{"compound": "MoP", "space_group": "P-6m2", "system": "dissolved Ga, rich limits set by the pure elements or spontaneous vacancies, ignoring other compounds", "method": "optB86b-vdW on r²SCAN geometries", "remark": "the same calculation in r2SCAN missed its lab check", "Q (V_P mechanism, equilibrium, Mo-rich, from the most stable site) [eV]": 3.67, "P-rich equilibrium activation enthalpy of diffusion via V_P, with its most stable site as the zero of energy [eV]": 5.05}